First-principles data

Compound, System, Method, Remark, Transition level above valence band of amorphous InGaZnO4 (+6/+5) [eV], Transition level above valence band of amorphous InGaZnO4 (+5/+3) [eV]
"C substituting for O, with H added, near the a-SiO₂/a-InGaZnO₄ interface", at a depth of 6.4 Å in amorphous InGaZnO₄ from interface 2, DFT-HSE06, one site in one model; one charge is only metastable; the glass itself may hold the carrier; includes a wider rearrangement of the stack; an unsure charge correction; its depth differs with its charge; this method missed its lab check, -0.58, 2.99